Simulation summary

bromellite (beryllium oxide), vacancy-H pair (V_Be–H_i), charge -1, Cs symmetry, local vibrational mode: the highest of 3, mainly a stretch of O-H | r2SCAN | isotope shift of the harmonic wavenumber (D in place of the defect's H) -878.5 cm-1 | harmonic H/D wavenumber ratio (D in place of the defect's H) 1.373 | isotope shift of the harmonic wavenumber (¹⁸O in place of ¹⁶O at an O 1.00 Å from the defect's H) -10.3 cm-1
bare CoSi2(111), ending in a Si-Co-Si trilayer, ordered monolayer of the carboxylic acid C13H26O2 (R-COOH → RCOO* + ½ H2, R = dodecyl), molecular coverage 5.47 nm⁻², 2 per periodic cell | optB88-vdW on rev-vdW-DF2 geometries (remark: not checked against measurements; noisy by about 0.05 eV) | work function of the uncoated surface 5.31 eV
the reaction Ir(cod)* → Ir(cyclo[CCH2CH2CHCHCH2CH2CH])* + H* on Ir(100), cod: 1,5-cyclooctadiene | harmonic transition-state theory on optB88-vdW//rev-vdW-DF2 (remark: the same calculation in rev-vdW-DF2 missed its lab check on barriers) | log10 of the forward rate constant in s⁻¹ (200 °C) 6.7 | log10 of the forward rate constant in s⁻¹ (300 °C) 7.7 | log10 of the forward rate constant in s⁻¹ (400 °C) 8.4 | log10 of the backward rate constant in s⁻¹ (300 °C, per site at unit coverages) 6.6
Ti2CN [I41/amd], Ti-site Bi (Bi_Ti), atomically ordered alloy | PBEsol on r2SCAN geometries (remark: not checked against measurements) | solution energy (against bulk Bi and bulk Ti) 9.31 eV
rutile TiO2(110) after chlorination to a terminal Cl density of 2.6/nm² and a bridging Cl density of 2.6/nm², etch step *TiCl + HF(g) → *TiCl-F + H (on 1 O) (HF splitting its H-F bond), lateral cell area of 1.15 nm² | r2SCAN+rVV10 (remark: not checked against measurements; includes the strain of a crowded layer; other bonds change too; sensitive to the slab's thickness; the product isn't quite the equation's) | reaction energy (from the separated reactants to the product) -1.27 eV
2H-MoTe2 (P63/mmc) with Nb on 4.17% of the Mo sites (5.4×10²⁰ cm⁻³), bulk layered crystal, periodic array of neutral dopants, at the undoped r2SCAN+rVV10 lattice, no spin-orbit coupling | r2SCAN on r2SCAN+rVV10 geometries (remark: not checked against measurements; the sampled k-points may miss some valleys) | Fermi level below the valence band edge (undoped host with as many holes in jellium) 0.138 eV
substitutional Mg on Ti sites at the (131) twin boundary of C54-TiSi2, 1 solute atom per 0.73 nm², axes chosen with a < b < c | r2SCAN (remark: not checked against measurements; may depend strongly on the coverage) | Rice-Wang change in the work of separation per solute atom (negative if embrittling) (solute at its most stable site on either fracture surface) -1.80 eV | change in the work of separation per area (solute at its most stable site on either fracture surface) -0.39 J/m² | free-surface segregation energy from a substitutional site in bulk TiSi2 (negative if bound) (solute at its most stable site on either fracture surface) -2.30 eV
BiSbTe3 [P2/m], Sb-site Re (Re_Sb), atomically ordered alloy | HSE06 (remark: this method missed its lab check) | highest stable charge 1 e | lowest stable charge 0.00 e
one-third dissociated H2S monolayer on zinc-blende ZnS(110) (one molecule per surface Zn, fragments SH and H), band of the S-H stretch of hydrogen-bonded SH2 bonded to Zn (the lower in wavenumber of 2 such; one mode per cell) at the reacting site before the step S-H* + HfCl4 → S-HfCl3* + HCl, lateral cell size 1.2 nm² | r2SCAN+rVV10 (remark: not checked against measurements) | infrared intensity (per cell, field normal to the surface) 0.1 km/mol
one C atom on free-standing pristine monolayer 1H-MoS2, at the transition state for passing through | r2SCAN+rVV10 (remark: bonds of the sheet break open) | harmonic wavenumber of the guest with the sheet held still (highest mode) 1036 cm-1 | harmonic wavenumber of the guest with the sheet held still (2nd highest mode) 572 cm-1 | harmonic wavenumber of the guest with the sheet held still (3rd highest mode, negative if imaginary) -297 cm-1
elementary step HCHO* → HCO* + H* on PF3-covered Mo(110) with 3.6 preadsorbed PF3 per nm², simulation cell of 1.12 nm² in the surface plane | RPBE//rev-vdW-DF2 (remark: not checked against measurements) | reaction energy (each species adsorbed separately) -0.45 eV
slab of Si(110) whose top-layer atoms are each capped with one H, etch step (*Si)(*SiH)2SiI + I2(g) → (*SiH)2SiI2 + *SiI (I2 breaking the Si-Si back bond), periodic slab with a lateral area of 1.25 nm² | rev-vdW-DF2//r2SCAN+rVV10 (remark: not checked against measurements) | reaction energy (from the separated reactants to the product, at the best site found) 0.02 eV
ordered Hf0.5Zr0.5O2 [Pc], Al-Y pair (Al_Hf–Y_Hf), polar orthorhombic phase, Hf and Zr in alternate (001) planes, charge -1, spin 1/2, about C1 symmetry, nucleus: Al with 6 O at 1.90 to 2.01 Å, part of the defect, 1.9 Å from the atom with the most spin | HSE06 (remark: this charge is never the stable one) | quadrupole coupling eQVzz/h of ²⁷Al -4.09 MHz | field-gradient asymmetry η 0.75 | net spin on the atom (in its Voronoi cell) -0.010 electrons | net s spin on the atom (in its PAW sphere) -0.003 electrons | net p spin on the atom (in its PAW sphere) -0.005 electrons | net d spin on the atom (in its PAW sphere) -0.001 electrons
hexagonal lanthanum oxide [P-3m1], F-Sr pair (F_O–Sr_La), charge 0, on the O site with 6 La at 2.73 Å, atom: F with 5 La at 2.78 to 2.83 Å, 1 Sr at 2.80 Å and 6 O at 3.06 to 3.15 Å, part of the defect | PBEsol ΔSCF on r2SCAN geometries (remark: such values missed their lab check, which had only other elements) | core-level F 1s binding-energy shift (relative to F on O's site at charge +1) -0.15 eV
[Hf(C4H3O5)(OH)3]2− in water, distorted octahedral, singlet, ligand bound by 1 alcohol O and 2 carboxyl O; ligand, in any protonation state: L-malate | ωB97M-V/SMD//B3LYP-D4 with no outer waters | intrinsic atomic orbital charge on Hf 1.66 e | intrinsic atomic orbital charge on the L-malate ligand -2.08 e | mean intrinsic atomic orbital charge per hydroxide ligand -0.53 e | intrinsic atomic orbital charge on the most positive H 0.388 e
[Mn(CH2N5)2(H2O)4] in aqueous solution, octahedral, sextet, ligand bound by 2 ring N; ligand, in any protonation state: 5-aminotetrazolate | B3LYP-D4/C-PCM with no outer waters | O-H bond length of the most positive H 0.971 Å | zero-point energy 535.9 kJ/mol | coordination number of Mn 6
amorphous indium-zinc oxide (1:2 In:Zn), O atom (neighbours Zn at 1.90 Å (which has 4 O), Zn at 1.91 Å (4 O), Zn at 1.92 Å (4 O); 2.16 Å from the defect) at an O vacancy (charge 0; the missing O was bonded to 2 In and 2 Zn; nearest metals Zn at 2.1 Å, Zn at 2.2 Å, In at 2.3 Å, In at 2.6 Å and Zn at 3.3 Å), smeared by 1 eV, energy axis anchored to the peak position measured for ZnO | LAK with a full core hole on r2SCAN geometries (remark: not checked against measurements; a learned potential made the glass) | peak cross-section of the O K-edge absorption (1st of 3 peaks) 0.77 Mb | peak cross-section of the O K-edge absorption (2nd of 3 peaks) 0.71 Mb | peak cross-section of the O K-edge absorption (3rd of 3 peaks) 0.61 Mb
NH2/NH-terminated β-Si3N4(0001) (6.0 and 6.0 nm⁻², respectively), reaction N-H* + InEt3 → N-InEt2* + C2H6 (first ligand exchange), periodic cell with a 1.50 nm² cross section | r2SCAN+rVV10 | highest occupied level of the slab (after the step, with any gaseous product gone, relative to vacuum) -4.23 eV | lowest unoccupied level of the slab (after the step, with any gaseous product gone, relative to vacuum) -1.18 eV | change in the cell's outward dipole (after the step, with any gaseous product gone, from the surface before the step) 0.01 e Å
the reaction RhCl(CO)2* → Rh(CO)2* + Cl* on Rh(211) precovered with 3.7 Si per nm², 1.07 nm² cell | RPBE//rev-vdW-DF2 (remark: no saddle, as the path falls straight to the products) | energy of the proposed path's top relative to the gas-phase reactant -2.78 eV
amorphous gallium-zinc oxide (2:1 Ga:Zn), O atom (neighbours Ga at 1.85 Å (which has 4 O), Ga at 1.86 Å (4 O), Zn at 1.99 Å (4 O)), quenched, defect-free, sample ID 8, 1 eV broadening applied, energy calibrant: measured ZnO peak | r2SCAN with half a core hole (remark: such values missed their lab check; a learned potential made the glass) | onset of the O K-edge absorption (where the cross-section reaches 0.25 Mb) 532.64 eV | centroid of the O K-edge absorption (over 528 to 548 eV) 539.03 eV | peak energy of the O K-edge absorption (1st of 2 peaks) 535.1 eV | peak energy of the O K-edge absorption (2nd of 2 peaks) 540.1 eV
oxidative reaction between the HO2⁻ ion and the Si–H bond of SiH(SiH3)2–H (a molecular model of silicon) in aqueous medium, with 2 extra water molecules treated explicitly, 1 mol L⁻¹ etchant, oxidation via a multistep mechanism | LC-ωPBE-D3(BJ)/SMD//B3LYP-D4 (remark: this method missed its lab check) | Gibbs energy barrier at 25 °C (largest rise from the reactants or any minimum reached first) 112.2 kJ/mol | log10 of the Eyring rate per bond in s⁻¹ (25 °C, 1 mol/L of etchant) -6.9
clean monoclinic HfO2(-111) surface, C atom (in C2H6N; bonded to 3 H and N; one of 4 alike) of the adsorbed product of the step Hf(NMe2)3* → Hf(NMe2)2* + NMe2* (earlier: Hf(NMe2)4 dissociates at its bond to NMe2), 0.76 nm⁻² coverage | r2SCAN on r2SCAN+rVV10 geometries (remark: the product may have lower forms) | Bader charge of C (ground state) 0.35 e | Bader charge of C (with the core hole, counting its charge) -0.78 e | adsorbate's gain of Bader electrons with the core hole (which overstates the charge transfer) 0.17 | range of the initial-state C 1s shifts over the like atoms (highest less lowest) 0.78 eV
Ni(dmap) adsorbed on Ni/Si-terminated NiSi(111) precovered with 13.0 Si per nm², 1.54 nm² cell, dmap: 1-dimethylamino-2-propoxide | RPBE//rev-vdW-DF2 (remark: the same calculation in rev-vdW-DF2 missed its lab check on clean surfaces; the surface itself rearranges; the search may have missed a lower arrangement of the layer) | formation energy (against Ni(s), CH4(g), H2O(g), NH3(g) and H2(g)) 3.88 eV
amorphous SiO2 with 4.1 OH per nm², Ti atom (in Br2Ti; bonded to 2 Br, and to 2 O of the surface) of the adsorbed product of the step O-H* + O-TiBr3* → (O)2TiBr2* + HBr (earlier: TiBr4 binds at O-H and loses Br as HBr), coverage 0.69 per nm² | HSE06 ΔSCF on r2SCAN+rVV10 geometries (remark: its lab check passed, but had no case like this; one small patch, and a learned potential made the glass; the surface is metastable, as it has a lower form; its calibration, in a metal, may not carry over; the product may have lower forms; less sure for a transition metal in a compound) | core-level Ti 2p3/2 binding energy (from the vacuum level of the adsorbate-free surface, calibrated to one measured line) 463.83 eV
the aqueous cleavage of the Si-Ge bond of SiH(GeH3)F-GeH3 (a cluster model of SiGe) by OH⁻, 3 further explicit waters, etchant at 1 mol/L, associative path | LC-ωPBE-D3(BJ)/SMD//B3LYP-D4 (remark: this method missed its lab check; ωB97M-V's barriers for Ge and SiGe are far above those from measured etch rates) | Gibbs energy barrier at 25 °C (largest rise from the reactants or any minimum reached first) 35.3 kJ/mol | log10 of the Eyring rate per bond in s⁻¹ (25 °C, 1 mol/L of etchant) 6.6
gas-phase protolysis Rh(CH2CHCHCH2)Cp + CH3CH2OH → Rh(CH2CHCHCH2)(CH3CH2O) + CpH | CCSD(T)//ωB97X-D3(BJ) (remark: the same calculation in ωB97M-V missed its lab check on transition metals' reaction enthalpies) | reaction enthalpy at 298 K 181.1 kJ/mol
NbAs [I41md], free-standing 1.73 nm thick (100) film, 10 atomic layers, 300 K, current along [001] | PBEsol on rescaled r2SCAN geometries (remark: not checked against measurements; functionals differ widely on its moments; very sensitive to the Fermi level) | ballistic conductance per width (Fermi level shifted by -0.2 eV) 2.65 G₀/nm | ballistic conductance per width (Fermi level shifted by -0.1 eV) 2.05 G₀/nm | ballistic conductance per width (Fermi level shifted by +0.1 eV) 3.51 G₀/nm | ballistic conductance per width (Fermi level shifted by +0.2 eV) 3.79 G₀/nm
the gas-phase protolysis Ga(CH3O)2(CH3) + CH3OH → Ga(CH3O)3 + CH4 | r2SCAN-D4//ωB97X-D3(BJ) (remark: the same calculation in ωB97M-V missed its lab check on activation energies) | activation enthalpy at 298 K (from separated reactants, singlet path) 47.1 kJ/mol
otherwise H-covered diamond(001)-2×1, reaction H2O(g) → OH* + H* (dissociative adsorption) at the two atoms of one dimer (bare C and bare C), 1.01 nm² cell | rev-vdW-DF2//r2SCAN+rVV10 (remark: not checked against measurements) | adsorption energy before reaction (negative if bound) -0.31 eV | reaction energy (from the separated reactants to the product) -2.82 eV
an O vacancy with added F near the interface of amorphous HfO2 on amorphous SiO2, 5.5 Å into the amorphous SiO2 from interface 1 | r2SCAN (remark: one site in one model; the same calculation in HSE06 missed its lab check) | transition level above valence band of amorphous HfO2 (+1/-1) 3.31 eV
tungsten [Im-3m], adsorbed H* on the (110) facet, (5 4 -1) vicinal without reconstruction, 11.6 Å wide terraces separated by steps running along [1-11], step-bound H with 2-fold coordination to edge W, H–H spacing 8.2 Å along the step | PBEsol (remark: converged only to about 0.04 eV) | change in the work function from the clean surface's 0.07 eV
Cu [Fm-3m], randomly placed S atoms on Cu sites, 5.8 per 100 lattice sites | LDA on PBEsol geometries | density of states at the Fermi level 0.28 states/(eV atom)